Simulation summary

When the (112̄0) face of rhombohedral Be3 S2 Te2 Zn1 [R3m] (d_slab = 5.8 Å) is calculated with vdW-DF-cx, the ionization potential is 5.67 eV.

When the (010) face of orthorhombic Co1 Ni1 Ru1 [Imm2] (d_slab = 5.3 Å) is calculated with DFT-PBEsol, the E_vac − EF is 5.07 eV.

We ran DFT-PBEsol on the (010) face of rammelsbergite (nickel diarsenide) (d_slab = 11.5 Å) and found that its mean NN distance is 2.308 Å, its z_max − z_min of the slab's atomic positions is 10.17 Å and its minimum distance between any two atoms is 2.275 Å.

We ran DFT-PBEsol on a Sb_Ti center in a sheet of titanium diselenide (TiSe₂) (with 25% antimony and +3% equibiaxial strain in the sheet plane) and found that its near-Fermi-level density of states (DOS, window half-width ≈ 0.4 eV) is 0.370 states/eV per atom.

We ran DFT-PBE on an Ag_Cu center in quadruple perovskite SrCu₃Sn₄O₁₂ (sublattice concentration 1/6) and found that its maximum atom-resolved spin moment is 0.608 Bohr magnetons.

When orthorhombic ordered AlP₀.₂Sb₀.₈ [Imm2] is calculated with revPBE+D3(BJ), the calculated band gap Eg is 0.81 eV.

When a (111)-oriented film of lutetium dihydride (LuH₂) (~14 Å thick, outermost H replaced by I) is calculated with DFT-PBEsol, the near-Fermi-level density of states (DOS, window half-width ≈ 0.2 eV) is 0.151 states/eV per atom.

When the (11-20) surface of Si9C [R3m] (3.7 Å film) is calculated with DFT-PBEsol, the surface energy is 0.93 J m⁻².

We ran PBE+D3 on triclinic Cd1 S1 Se2 Zn2 [P1] (remark: doubtful: it includes the strain energy of another functional's geometry) and found that its E_mix (ref. Cd₃SSe₂ and Zn₃SSe₂, both R3) is 2.982 meV/atom.

When the (001) face of monoclinic Al6 Ni5 Pd1 [C2/m] (d_slab = 18.4 Å) is calculated with DFT-PBEsol, the surface energy is 1.80 J m⁻².

We ran DFT-PBE on a sheet of BiSbSe2Te and found that its calculated largest eigenvalue gap in the neighborhood of the Fermi level is 0.918 eV and its calculated highest occupied to lowest unoccupied eigenvalue gap is 0.918 eV.

When the (001) surface of wilkmanite (Ni3Se4) [C2/m] (10.5 Å film) is calculated with BLYP (remark: doubtful: it includes the strain energy of another functional's geometry), the surface energy is 0.71 J m⁻².